When substitutional Pt on the Al site in corundum (aluminum(III) oxide) is calculated with HSE06 hybrid DFT, the distance from the Pt atom to its nearest neighbour, O (charge -1) is 2.09 Å, the displacement of the Pt atom from the lattice site (charge -1) is 0.09 Å, the distance from the Pt atom to its nearest neighbour, O (charge -2) is 1.98 Å, the displacement of the Pt atom from the lattice site (charge -2) is 0.73 Å, the distance from the Pt atom to its nearest neighbour, O (charge -3) is 1.95 Å and the displacement of the Pt atom from the lattice site (charge -3) is 0.98 Å.
When substitutional Pt on the Mg site in magnesium monoxide is calculated with DD-RSH-CAM, the distance from the Pt atom to its nearest neighbour, O (charge +2) is 2.00 Å, the displacement of the Pt atom from the lattice site (charge +2) is 0.01 Å, the distance from the Pt atom to its nearest neighbour, O (charge +1) is 2.05 Å, the displacement of the Pt atom from the lattice site (charge +1) is 0.00 Å, the distance from the Pt atom to its nearest neighbour, O (charge 0) is 2.22 Å and the displacement of the Pt atom from the lattice site (charge 0) is 0.00 Å.